First-principles data

Task: estimate the PBE0 result for Nb_Hf-Sc_Hf in monoclinic hafnia (P21/c, no. 14).
Answer: binding energy (positive if they attract) (Nb_Hf(+1) + Sc_Hf(0) → Nb_Hf–Sc_Hf(+1)) 0.10 eV, binding energy (positive if they attract) (Nb_Hf(+1) + Sc_Hf(-1) → Nb_Hf–Sc_Hf(0)) 0.30 eV, binding energy (positive if they attract) (Nb_Hf(0) + Sc_Hf(-1) → Nb_Hf–Sc_Hf(-1)) 0.05 eV and binding energy (positive if they attract) (Nb_Hf(-1) + Sc_Hf(-1) → Nb_Hf–Sc_Hf(-2)) -0.17 eV

Task: estimate the PBE0 result for Hf_Si-F_i in low quartz (silica) (remark: Hf_Si–F_i can rearrange into a lower defect; F_i can rearrange into a lower defect).
Answer: binding energy (positive if they attract) (Hf_Si(0) + F_i(-1) → Hf_Si–F_i(-1)) 0.97 eV

Q: What does HSE06 give for P_Si-O_i in silicon (Si)?
A: The binding energy (positive if they attract) (Fermi level at the valence band's top) is 0.23 eV, the binding energy (positive if they attract) (Fermi level at mid-gap) is 0.23 eV, the binding energy (positive if they attract) (Fermi level at the conduction band's bottom) is 0.23 eV and the binding energy (positive if they attract) (between neutral defects) is 0.23 eV.

Q: What does r²SCAN give for C_O-S_O in β-gallium(III) oxide (C2/m, no. 12) (remark: C_O–S_O(+4) may not be converged; the host may rearrange around C_O–S_O(+4))?
A: The binding energy (positive if they attract) (C_O(+4) + S_O(0) → C_O–S_O(+4)) is -0.71 eV.

Task: estimate the HSE06 result for Li_Zn-Mg_Zn in zinc oxide (ZnO) (remark: a level of Li_Zn(0) may be missing; Li_Zn probably holds its hole too weakly here).
Answer: binding energy (positive if they attract) (Fermi level at the valence band's top) 0.00 eV and binding energy (positive if they attract) (between neutral defects) 0.00 eV

Q: What does HSE06 give for Al_Ga-F_O in monoclinic IGZO (InGaZnO4) (P2/m, no. 10) (an ordered alloy)?
A: The binding energy (positive if they attract) (Al_Ga(0) + F_O(+1) → Al_Ga–F_O(+1)) is 0.08 eV.

Q: What does HSE06 give for Sc on Si's site next to interstitial F in 4H-SiC (P63mc)?
A: The binding energy (positive if they attract) (Fermi level at the valence band's top) is 1.43 eV, the binding energy (positive if they attract) (Fermi level at mid-gap) is 0.22 eV, the binding energy (positive if they attract) (Fermi level at the conduction band's bottom) is 0.16 eV and the binding energy (positive if they attract) (between neutral defects) is 2.89 eV.

Q: What does HSE06 give for Sr_Zr-Sr_Zr in monoclinic zirconium dioxide (P21/c, no. 14)?
A: The binding energy (positive if they attract) (Sr_Zr(-2) + Sr_Zr(-2) → Sr_Zr–Sr_Zr(-4)) is -0.54 eV.